First-principles data

| crystal | symmetry | theory | Au 5d orbital occupancy per atom | occupied Au 5d band center relative to the Fermi level [eV] |
|---|---|---|---|---|
| TiTaCuAu | P4mm | r²SCAN | 9.5 | -5.64 |